First-principles data

At the LDA level, the (11-20) surface of CdZnS2 (R3m) (5.9 Å film) shows a computed E_gap of 1.96 eV.
At the LDA level, a neutral Vac_{O} center (site 5 of 5) in SiO2 (#5) (24-atom simulation cell, O-rich chemical potentials) (remark: doubtful: it includes the strain energy of another functional's geometry) shows a formation enthalpy of 5.84 eV.
According to PBEsol, a neutral Vac_{Ba} center in Ba2ZrTaO6 (#225) (40 atoms/cell) (remark: doubtful) has a D(E) averaged from about 0.4 eV below to about 0.4 eV above E_F of 0.145 states/eV per atom.
At the PBEsol level, the AgAl3 (010) surface (#166) (thickness t = 5.8 Å) shows a vacuum work function of 4.22 eV.